formula & system & theory & remark & energy relative to the polar Pca21 film [meV per formula unit] \\
\hline
magnesium-doped ZrO$_2$, monoclinic P21/c polymorph, 3.12% cation-site substitution, 1.56% of O sites vacant as compensation & epitaxial constraint: polar phase (001), biaxial strain 0%, orientation of lowest energy for this phase, 1 SQS, Zr$_{31}$MgO$_{63}$ & HSE06 on r2SCAN+rVV10 geometries & not checked against measurements & -51.5 \\